Simulation summary

r2SCAN+rVV10 run on CH6F6N3As in R-3m finished: V/N = 9.2 A^3/atom
SevenNet-l3i5 (machine-learned potential) run on lutetium orthotantalate (LuTaO4) in Cmc2_1, #36 finished: heat of formation = -3.20 eV/atom
HSE06 run on NaRhS2 in R-3m, #166 finished: calculated bandgap energy = 2.00 eV
r2SCAN run on ordered La4WTe2Se0.5S0.5 in C2/m, #12, lattice fixed to that of La8Sb2Te4SeS finished: density of states N(E) averaged over approximately EF ± 0.4 eV = 0.714 states/eV per atom, Hill shear modulus = 25.01 GPa, aggregate Young's modulus Y (VRH) = 64.11 GPa, Poisson's ratio (Hill) = 0.282, vL (polycrystal) = 3.515 km s⁻¹, speed of sound (shear waves, polycrystal) = 1.937 km s⁻¹
r2SCAN run on VPt4Si5 in P3m1, #156, +1.6% equibiaxial strain in (0001) finished: unit-cell parameter a = 3.995 Å, c-axis lattice parameter = 11.91 Å, crystallographic density Dx = 9.803 g/cm³, average nearest-neighbor distance = 2.455 Å, minimum distance from Pt to its nearest neighbors = 2.399 Å, distance from Pt to its farthest first-shell neighbor = 2.842 Å
HSE06 run on PtIn2SnO6 in R3, #146 finished: density of states N(E) averaged over approximately EF ± 0.2 eV = 0.220 states/eV per atom
r2SCAN run on 21R-carborundum, under 2 GPa pressure finished: electron effective mass m* = 0.49 m_0 [expt.: SiC (alpha, wurtzite, P63mc) at ambient pressure: electron mass = 0.6 m_e (300 K)]
LDA run on CoPd7 in Fm-3m, #225, lattice fixed to that of CoFe7 finished: total magnetic moment per atom = 0.43 Bohr magnetons per atom
r2SCAN run on RuCu6Pd2 in Immm, #71 (remark: doubtful) finished: heat of formation = 0.05 eV/atom
HSE06 run on In2GaSb3 in C2/m, #12, Immm ordering finished: density of states N(E) averaged over approximately EF ± 0.4 eV = 0.510 states/eV per atom
r2SCAN+D4 run on Cd3PCl3 in Pm finished: harmonic mean of the directional hole effective masses = 0.384 m_0
HSE12s run on Mg3Zn3Se2Te4 in P3m1, #156 finished: calculated smallest valence-to-conduction band gap at the same k-point = 2.421 eV